Simulation summary

1. NbOBr2 (C2): r²SCAN+rVV10 effective mass of electrons along the crystallographic b axis 0.48 mₑ, m_e* (3° from [001]) 1.3 mₑ, electron effective mass m* along a direction tilted 3° from the reciprocal axis a* 11 mₑ
2. NaYSi2O6 (P21/c): r²SCAN electron effective mass along c 0.50 mₑ, effective mass of electrons along the crystallographic b axis 0.52 mₑ, effective electron mass along a* 0.52 mₑ
3. Rb-Na-Pb compound Rb3NaPb4 (Cmcm, #63): r²SCAN m_e* along a 0.26 mₑ, effective mass of electrons along the crystallographic b axis 0.29 mₑ, electron effective mass along c 0.36 mₑ
4. manganostibite (Mn7SbO8(AsO4)): r²SCAN+U m_e* along a 0.37 mₑ, effective mass of electrons along the crystallographic b axis 0.38 mₑ, electron effective mass along c 0.40 mₑ